Calculated properties

Calculations on the band of the O-H stretch of weakly hydrogen-bonded OH bonded to Si (the higher in wavenumber of 2 such; one mode per cell) at the reacting site after the step O-MoOCl3* + NH3 → O-MoOCl2(NH2)* + HCl (earlier: MoOCl4 binds at O-H and loses Cl as HCl) on α-cristobalite SiO2(101) with 4.9 single silanols per nm² (1.6 nm² cell) with PBEsol (remark: not checked against measurements; the product may have lower forms) yield an infrared intensity (per cell, field normal to the surface) of 1.5 km/mol.